First-principles data

CSe2 in No. 64
functional: HSE06+BSE
median energy of the optical transitions: 5.848 eV

MgSiO3 ilmenite
functional: DFT-PBEsol
median energy of the optical transitions: 12.82 eV

monoclinic CaGe2O5
functional: Hartree-Fock
median energy of the optical transitions: 22.17 eV

orthorhombic Cu2ZnSiSe4, at 2 GPa
functional: DFT-PBEsol
median energy of the optical transitions: 4.388 eV